Calculated properties

rutile TiO2 supercell (8 formula units) with 1 Ge substituting for Ti, (110) film coherently strained to MoO2, space group Cm, ideal rutile axes with a ≤ b, single domain, constant strain, T = 0 K by DFT-PBEsol (remark: the same calculation in r2SCAN+rVV10 missed its lab check; for one orientation of the dopants; the cell is polar, so this may be a frozen ferroelectric's response; undoped rutile TiO2 comes out much too soft) → average static permittivity ⟨εs⟩ 63.6, static k value in the film thickness direction 71.2, εs along a 55.1, static relative permittivity along the b axis 55.1, c-axis static dielectric constant 80.4
zincite (ZnO), oxygen–zinc divacancy, charge +1, spin 1/2, about C1 symmetry, nucleus: O with 3 Zn at 1.99 to 2.00 Å, with the most spin by hybrid DFT (HSE06) → PAW-sphere p spin population of the atom 0.675 electrons
free pair of neutral beryllium and scandium atoms, lowest unrestricted SCF solution located by scalar-relativistic r²SCAN → excess of α over β electrons at an interatomic distance of 0.07 Å 5, excess of α over β electrons at an interatomic distance of 0.1 Å 5, excess of α over β electrons at an interatomic distance of 0.125 Å 1, excess of α over β electrons at an interatomic distance of 0.15 Å 1, excess of α over β electrons at an interatomic distance of 0.2 Å 1, excess of α over β electrons at an interatomic distance of 0.25 Å 1
the aqueous cleavage of the Hf-N bond of Hf(NH2)3-NHHf(NH2)3 (a cluster model of a nitrogen-rich nitride of Hf) by HF2⁻, 3 further explicit waters, etchant at 1 mol/L, a path on which the metal first binds the new group by B3LYP-D4/C-PCM (remark: this method missed its lab check; the metal has fewer neighbors than in many solids, so may react far more easily than its film; the metal may hold too few waters; ωB97M-V's barriers on metals are below measured ones; forms with a further bridge, which can be much lower, were left out) → free energy rise between the two structures that determine the ωB97M-V barrier (25 °C) 47.5 kJ/mol
gaseous Ti(NHMe)4, name: tetrakis(methylamido)titanium by PBE0-D3(BJ)//ωB97X-D3(BJ) (remark: not checked against measurements) → vertical ionization potential 7.64 eV, ionization energy (adiabatic) 7.02 eV, adiabatic electron affinity EA_ad 0.16 eV, vertical detachment energy (VDE) of the anion 0.67 eV
O-deficient, Y-doped monoclinic Hf0.5Zr0.5O2 (P21/c), 18.8% of cation sites holding Y and 4.69% of O sites empty for charge neutrality, no applied stress, one SQS realization with cell contents Hf13Zr13Y6O61 by DFT (LDA) (remark: not checked against measurements; the polar phase is strongly distorted; a more distorted form of the stress-free polar phase is lower) → energy difference from the polar Pca2_1 phase, E − E(Pca2_1) -8.2 meV per formula unit
α-cristobalite SiO2(101) with 4.9 Q3 silanols (single Si-OH) per nm², reaction O-Hf(OMe)3* → O-HfH(OMe)2* + H2C=O (β-hydride elimination; following O-H* + Hf(OMe)4 → O-Hf(OMe)3* + MeOH; the grafted Hf is bonded to one O and one OH of the surface), 1.63 nm² surface cell by RPBE//r²SCAN+rVV10 (remark: not checked against measurements; the saddle may be that of another motion) → forward reaction barrier, Ea,fwd 2.55 eV, reverse activation barrier measured from the adsorbed final state 0.17 eV, effective energy barrier including the desorption step (largest climb from any state to any later state) 2.62 eV
Ge_i in amorphous Ta4N5, initial guess: largest voids, structure relaxed, mean across sites by DFT (r2SCAN) (remark: a learned potential made the glass) → Bader partial charge of germanium at the transition state of the lowest-activation-energy hop -0.01 e, Ge Bader volume in the transition state for the lowest-barrier migration hop 16.8 Å³, m_Ge at the transition state (TS) of the lowest-barrier hop 0.0 Bohr magnetons, dNN(Ge) at the saddle point of the lowest-barrier hop 2.12 Å
charge-compensated Ca-doped tetragonal HfO2 (P42/nmc) with Ca on 3.12% of cation sites and vacancies on 1.56% of O sites, Hf31CaO63 SQS supercell, one configuration, matched to the polar phase's (111) plane at +1% biaxial strain, own lowest-energy orientation by HSE06 on r²SCAN+rVV10 geometries (remark: the same calculation in r2SCAN+rVV10 missed its lab check; the tetragonal cell is distorted, and is tetragonal only on average) → energy above the polar Pca2_1 film 45.7 meV per formula unit
aqueous Hf-O scission with F⁻ as the etching species (Hf(OH)3-OHf(OH)3 cluster for HfO2), no further explicit waters, etchant at 1 mol/L, a path on which the metal first binds the new group by ωB97M-V/C-PCM//B3LYP-D4 (remark: this method missed its lab check; the change with temperature is unreliable; the metal has fewer neighbors than in many solids, so may react far more easily than its film; the metal may hold too few waters; with so few waters the separated reactants lie too high, so the etchant seems too reactive; ωB97M-V's barriers on metals are below measured ones; forms with a further bridge, which can be much lower, were left out) → log10 of the per-bond transition state theory rate in s⁻¹ at 80 °C in 1 M etchant -7.3
cubic Al1 As1 (space group F-43m), screw-oriented perfect dislocation, Burgers vector 1/2⟨110⟩, line along ⟨110⟩, core structure: glide set, reconstructed with a double period, dipole array with cores 20 Å apart by HSE06 on r²SCAN geometries (remark: this method missed its lab check) → topmost filled level measured from the top of the bulk valence band, at a bulk gap of 2.09 eV 0.23 eV, lowest unoccupied state above the bulk valence band maximum, for a bulk band gap of 2.09 eV 1.82 eV
β-Si3N4(0001) with 6.0 NH2 and 6.0 NH per nm², O atom (bonded to H and C; accepting an H bond from N, donating an H bond to O) of intact adsorbed hexafluoroacetylacetone (enol), coverage 0.67 per nm² by PBEsol ΔSCF on r²SCAN+rVV10 geometries (remark: its lab check passed, but had no case like this; at best metastable, as a reacted form is lower) → oxygen 1s ionisation energy referred to the adsorbate-free surface's vacuum level after calibration against a single measured line 536.01 eV